crystal	symmetry	system	functional	remark	result
Ge$_{3}$VW$_{4}$	I4/mcm, tetragonal	(211) facet	r2SCAN meta-GGA	-	work function φ 4.51 eV
Ca$_{7}$F$_{48}$Mg$_{16}$Pt	Cm, monoclinic	-	r2SCAN0	-	E$_{form}$ -3.88 eV atom⁻¹
Nb$_{2}$O$_{10}$Sr$_{5}$	C2, monoclinic	-	r2SCAN meta-GGA	-	elastic shear modulus 50 GPa; tensile modulus 129 GPa
gallium(III) phosphate	P2/c, monoclinic	carriers: electrons	HSE06 hybrid DFT	-	minimum eigenvalue of the electron effective mass tensor at the HSE06 level 0.50 mₑ; maximum eigenvalue of the electron effective mass tensor at the HSE06 level 0.52 mₑ; assured electron DOS mass m$_{de}$ calculated with the HSE06 hybrid functional 0.51 mₑ; HSE06 Fermi surface complexity factor for electrons 1; assured HSE06 conduction-band complexity factor 1; HSE06 minimum direct CB1–CB2 splitting near the CBM 1.27 eV
PbGe51	P1	-	r2SCANh	-	total magnetic moment per atom 0.00 μB/atom
PdRaSi	P2$_{1}$/c, monoclinic	(100) facet	r2SCAN meta-GGA	-	specific surface energy 0.46 J/m^2
BaCu$_{2}$Mg$_{2}$P$_{4}$Sr$_{2}$	P$\bar{3}$, trigonal	-	HSE06 hybrid DFT	-	computed E$_{g}$^dir 1.54 eV; computed energy gap including spin-orbit interaction 0.99 eV; density 4.08 g/cm³; ΔE vs. competing phases 19 meV/atom
CdGeO3	C2/c	-	NEVPT2	-	position of the ³T_2(³F) band of Ni²⁺ 0.87 eV; d–d excitation energy to the ³T_1(F) state of nickel(II) 1.49 eV; energy of the ³T_1(³P) absorption band of Ni²⁺ 3.15 eV
ordered Hg$_{0.3}$Cd$_{0.7}$F$_{2}$	C2/m, monoclinic	-	r2SCAN+rVV10	-	E$_{form}$ -2.27 eV atom⁻¹
PrCuGe3	Cmmm	-	r2SCAN meta-GGA	-	V/N 19.7 Å³/atom
Ra3In4Se5	P-3m1	-	HSE06 hybrid DFT	-	computed band-gap energy 1.43 eV
RhPd5	P-3m1	(0001) surface	r2SCAN meta-GGA	-	specific surface energy 1.50 J/m^2
NbPt	Pmmm, orthorhombic	(111) facet	r2SCAN meta-GGA	-	specific surface energy 2.18 J/m^2
Ag$_{2}$GaLaSe$_{4}$	I222, orthorhombic	-	HSE06 hybrid DFT	-	E$_{form}$ -0.98 eV atom⁻¹
Cu2ZnGeO4	Pc	-	HSE06 hybrid DFT	-	computed E$_{g}$^dir 1.16 eV; computed energy gap including spin-orbit interaction 1.05 eV; density 5.65 g/cm³; ΔE vs. competing phases 109 meV/atom
O$_{3}$SmTi	Pnma, orthorhombic	(100) facet	r2SCAN meta-GGA	on (100), N next to Sm and Ti, H to O	r2SCAN energy of NH$_{3}$ fragments coadsorbed on neighboring sites -1.21 eV